1. hydroxylated (101) surface of α-cristobalite SiO2, 4.9 OH nm⁻², all single silanols, reaction O-AlCl2* + H2O → O-AlCl(OH)* + HCl (co-reactant's ligand exchange; following O-H* + AlCl3 → O-AlCl2* + HCl; the grafted Al is bonded to one O and one OH of the surface), surface supercell of 1.63 nm²: r²SCAN+rVV10 H-Cl distance at the transition state (a bond that the reaction forms) 1.82 Å, Al-O distance at the transition state (a bond that the reaction forms) 1.84 Å, O-H distance at the transition state (a bond that the reaction breaks) 1.03 Å, Al-Cl distance at the transition state (a bond that the reaction breaks) 2.92 Å, lower bound on the transition state's imaginary frequency 136 cm-1
2. silicon (100) surface, 2×1 dimer reconstruction, with one hydrogen atom on each dimer atom, reaction Si-H* + MoCl5 → Si-MoCl4* + HCl, supercell area of 1.18 nm²: r²SCAN+rVV10 H-Cl distance at the transition state (a bond that the reaction forms) 1.58 Å, Mo-Si distance at the transition state (a bond that the reaction forms) 2.86 Å, Si-H distance at the transition state (a bond that the reaction breaks) 1.83 Å, Mo-Cl distance at the transition state (a bond that the reaction breaks) 2.63 Å, lower bound on the transition state's imaginary frequency 465 cm-1, zero-point correction to the transition-state energy (relative to the separated reactants) -0.07 eV
3. TiN(111) ending in a complete oxygen layer at the would-be nitrogen sites, with every third O atom bonded to H, reaction O-H* + MoO2Cl2 → O-MoO2Cl* + HCl, supercell area of 0.93 nm²: r²SCAN+rVV10 H-Cl distance at the transition state (a bond that the reaction forms) 1.35 Å, Mo-O distance at the transition state (a bond that the reaction forms) 1.94 Å, O-H distance at the transition state (a bond that the reaction breaks) 1.56 Å, Mo-Cl distance at the transition state (a bond that the reaction breaks) 3.09 Å, lower bound on the transition state's imaginary frequency 58 cm-1, zero-point correction to the transition-state energy (relative to the separated reactants) -0.09 eV
4. diamond(111), with one H on each top C atom, reaction C-H* + MoO2Cl2 → C-MoO2Cl* + HCl (ligand exchange on a hydrogen-ended surface), surface supercell of 0.88 nm²: r²SCAN+rVV10 H-Cl distance at the transition state (a bond that the reaction forms) 1.37 Å, Mo-C distance at the transition state (a bond that the reaction forms) 3.19 Å, C-H distance at the transition state (a bond that the reaction breaks) 2.63 Å, Mo-Cl distance at the transition state (a bond that the reaction breaks) 2.82 Å, lower bound on the transition state's imaginary frequency 104 cm-1
5. 4H-SiC(0001) with each outermost Si atom capped by a single OH, reaction O-H* + MoOCl4 → O-MoOCl3* + HCl, supercell area of 0.98 nm²: r²SCAN+rVV10 (remark: on the hexagonally stacked one of this polytype's two terraces) H-Cl distance at the transition state (a bond that the reaction forms) 1.37 Å, Mo-O distance at the transition state (a bond that the reaction forms) 1.93 Å, O-H distance at the transition state (a bond that the reaction breaks) 1.50 Å, Mo-Cl distance at the transition state (a bond that the reaction breaks) 2.89 Å, lower bound on the transition state's imaginary frequency 50 cm-1, zero-point correction to the transition-state energy (relative to the separated reactants) -0.10 eV
6. hydroxylated TiO2 (anatase) (001), 4.7 terminal OH/nm^2, reaction O-H* + O-TiCl3* → (O)2TiCl2* + HCl (later ligand exchange; following O-H* + TiCl4 → O-TiCl3* + HCl; the grafted Ti is bonded to one O and one OH of the surface), surface supercell of 1.28 nm²: r²SCAN+rVV10 H-Cl distance at the transition state (a bond that the reaction forms) 1.47 Å, O-H distance at the transition state (a bond that the reaction breaks) 1.29 Å, Ti-Cl distance at the transition state (a bond that the reaction breaks) 2.68 Å, lower bound on the transition state's imaginary frequency 565 cm-1
7. OH-terminated amorphous Al2O3 (7.2 OH nm⁻²), reaction O-H* + HfCpCl3 → O-Hf(C5H5)Cl2* + HCl (HfCpCl3 = trichloro(cyclopentadienyl)hafnium), supercell area of 1.11 nm²: r²SCAN+rVV10 (remark: one patch of a glass that a learned potential made; other bonds change too; the slab has a lower form) H-Cl distance at the transition state (a bond that the reaction forms) 1.49 Å, Hf-O distance at the transition state (a bond that the reaction forms) 1.96 Å, O-H distance at the transition state (a bond that the reaction breaks) 1.31 Å, Hf-Cl distance at the transition state (a bond that the reaction breaks) 3.41 Å, lower bound on the transition state's imaginary frequency 517 cm-1, zero-point correction to the transition-state energy (relative to the separated reactants) -0.09 eV
8. Cl-terminated Ge(110), reaction H(g) + Cl* → HCl(g) (abstraction by a radical) at a surface Ge atom, surface supercell of 1.36 nm²: r²SCAN+rVV10 (remark: includes the strain of a crowded layer) H-Cl distance at the transition state (a bond that the reaction forms) 2.09 Å, Ge-Cl distance at the transition state (a bond that the reaction breaks) 2.19 Å, lower bound on the transition state's imaginary frequency 345 cm-1
9. disordered RuO2 adlayer on Ru(0001) with surface OH coverage of 3.8 per nm² (model of native RuOx on Ru), reaction O-H* + TiCl4 → O-TiCl3* + HCl, supercell area of 1.57 nm²: r²SCAN+rVV10 (remark: one patch of a glass that a learned potential made; other bonds change too) H-Cl distance at the transition state (a bond that the reaction forms) 1.35 Å, Ti-O distance at the transition state (a bond that the reaction forms) 1.81 Å, O-H distance at the transition state (a bond that the reaction breaks) 1.62 Å, Ti-Cl distance at the transition state (a bond that the reaction breaks) 2.72 Å, lower bound on the transition state's imaginary frequency 130 cm-1, zero-point correction to the transition-state energy (relative to the separated reactants) -0.10 eV
10. a-HfO2 (6.7 OH/nm²) after dissociative adsorption of MoCl5 into MoCl4* and Cl*, reaction MoCl4* + H2 → MoHCl3* + HCl, supercell area of 1.19 nm²: r²SCAN+rVV10 (remark: one patch of a glass that a learned potential made) H-Cl distance at the transition state (a bond that the reaction forms) 1.60 Å, Mo-H distance at the transition state (a bond that the reaction forms) 1.86 Å, H-H distance at the transition state (a bond that the reaction breaks) 0.94 Å, Mo-Cl distance at the transition state (a bond that the reaction breaks) 3.16 Å, lower bound on the transition state's imaginary frequency 200 cm-1, zero-point correction to the transition-state energy (relative to the separated reactants) 0.11 eV
11. hydroxylated β-Ga2O3(010) surface (5.8 terminal OH nm⁻², 5.8 bridging OH nm⁻²), reaction O-H* + SnCl4 → O-SnCl3* + HCl (first ligand exchange), surface supercell of 1.37 nm²: r²SCAN+rVV10 (remark: the saddle covers only part of the step) H-Cl distance at the transition state (a bond that the reaction forms) 1.71 Å, Sn-O distance at the transition state (a bond that the reaction forms) 2.03 Å, O-H distance at the transition state (a bond that the reaction breaks) 1.08 Å, Sn-Cl distance at the transition state (a bond that the reaction breaks) 3.42 Å, lower bound on the transition state's imaginary frequency 45 cm-1
12. Ru(0001) clean surface, reaction Cl* + H* → HCl (ligand's removal by adsorbed hydrogen; following HCl → Cl* + H*), surface supercell of 1.01 nm²: r²SCAN+rVV10 H-Cl distance at the transition state (a bond that the reaction forms) 1.33 Å, H-Ru distance at the transition state (a bond that the reaction breaks, shortest of 3) 2.71 Å, H-Ru distance at the transition state (a bond that the reaction breaks, longest of 3) 3.82 Å, Cl-Ru distance at the transition state (a bond that the reaction breaks, shortest of 3) 2.59 Å, Cl-Ru distance at the transition state (a bond that the reaction breaks, longest of 3) 3.96 Å, lower bound on the transition state's imaginary frequency 234 cm-1